Calculated properties

amorphous InGaZnO4, O atom (bonded to 3 In and 1 Ga; to 2 In and 1 Ga without the defect; 2.63 Å from the defect) at interstitial H (charge -1; as H on metal; nearest metals In at 1.8 Å, In at 1.8 Å, Ga at 2.7 Å, Ga at 3.1 Å and In at 3.2 Å) by r2SCAN meta-GGA (remark: such values missed their lab check; a learned potential made the glass; usually not the lowest form at this charge) -> quadrupole coupling C_Q of ¹⁷O -1.66 MHz, field-gradient asymmetry η 0.66